Calculated properties

CuSe (copper(II) selenide) (space group Cmcm); TPSS; DOS near E_F (about ±0.4 eV) 0.347 states/eV per atom
Sn4Ru6YLa (space group P6/mmm); vdW-DF2; DOS near E_F (about ±0.4 eV) 1.173 states/eV per atom; spin polarization around the Fermi energy -19.09 %; largest local spin magnetic moment μ_spin 0.460 μ_B
Nb2CN (space group Cmmm); MS2; DOS near E_F (about ±0.4 eV) 0.382 states/eV per atom
Ti4S2Se3Te3 (space group P3m1); rVV10; DOS near E_F (about ±0.4 eV) 0.621 states/eV per atom
SnHfS4 (space group C2/m), fixed TiSnS4 cell; vdW-DF-cx; DOS near E_F (about ±0.4 eV) 0.106 states/eV per atom
ordered Ta0.5Nb0.5N (space group P3m1), uniaxial strain ε = +1% along [11-20]; AM05; DOS near E_F (about ±0.4 eV) 0.196 states/eV per atom
TaWCo4 (space group P-6m2); DFT (r2SCAN); DOS near E_F (about ±0.4 eV) 1.383 states/eV per atom
PbVCSn (space group P3m1); DFT (PBE); DOS near E_F (about ±0.4 eV) 0.632 states/eV per atom
Al2Ta7TiC6 (space group P3m1); AM05; DOS near E_F (about ±0.4 eV) 0.253 states/eV per atom
ordered W0.75Mo0.25Si2 (space group C2/m), 5 GPa; DFT (PBEsol); DOS near E_F (about ±0.4 eV) 0.121 states/eV per atom
Ba2Sr2Sn3Si5 (space group Cm); revTPSS; DOS near E_F (about ±0.4 eV) 0.209 states/eV per atom
spinel copper cobalt sulfide; DFT (LDA); DOS near E_F (about ±0.4 eV) 0.433 states/eV per atom
MoW2NbS8 (space group P3m1), under biaxial strain of +1.6% in the (0001) plane; r2SCAN+rVV10 (remark: doubtful); DOS near E_F (about ±0.4 eV) 0.183 states/eV per atom
PtWSi (space group Amm2); revPBE; DOS near E_F (about ±0.4 eV) 0.563 states/eV per atom
Sb2Sr2CaCu2O8 (space group I4/mmm); DFT (LDA) (remark: doubtful); DOS near E_F (about ±0.4 eV) 0.164 states/eV per atom
Ta2ZrC3 (space group P2/m); DFT (r2SCAN); DOS near E_F (about ±0.4 eV) 0.277 states/eV per atom; total energy with respect to the P21/m-ordered phase 18.18 meV per atom
RuTiO4 (space group P-42_1m), uniaxial strain ε = +1% along [001]; DFT (r2SCAN); DOS near E_F (about ±0.4 eV) 0.472 states/eV per atom
Cu3Te2Se (space group P-6m2); DFT (PBEsol); DOS near E_F (about ±0.4 eV) 0.353 states/eV per atom
MoTi2HfSi8 (space group Pm); rVV10; DOS near E_F (about ±0.4 eV) 0.436 states/eV per atom
Zr2HfN3 (space group C2/m); DFT (r2SCAN); DOS near E_F (about ±0.4 eV) 0.304 states/eV per atom
ordered Ge0.5Si4.5C (space group Pm), uniaxial strain ε = +2% along [100]; PBE+D3; DOS near E_F (about ±0.4 eV) 0.099 states/eV per atom
WS2 (tungsten disulfide) (space group P2_1/c); GFN1-xTB (tight binding); DOS near E_F (about ±0.4 eV) 0.236 states/eV per atom
Mo3TaS5Te3 (space group Pm), -3.6% (001) biaxial strain, out-of-plane dimension fixed; r2SCAN+rVV10; DOS near E_F (about ±0.4 eV) 0.245 states/eV per atom
ZnFe3Na4As4 (space group Pmm2); DFT (PBE); DOS near E_F (about ±0.4 eV) 0.623 states/eV per atom; spin polarization around the Fermi energy -30.33 %; largest local spin magnetic moment μ_spin 2.562 μ_B